Calculated properties

According to optB86b-vdW on r²SCAN geometries, solute Nb atoms in Ru2Al3 (I4/mmm) (rich limits set by the pure elements or spontaneous vacancies, ignoring other compounds) (remark: the same calculation in r2SCAN missed its lab check; this route is in doubt) has an equilibrium activation energy of diffusion by Ru vacancies, from its most stable site (Ru-rich) of 7.90 eV, an equilibrium activation energy of diffusion by Al vacancies, from its most stable site (Ru-rich) of 2.95 eV, an equilibrium activation energy of diffusion by Ru vacancies, from its most stable site (Al-rich) of 3.54 eV and an equilibrium activation energy of diffusion by Al vacancies, from its most stable site (Al-rich) of 4.16 eV.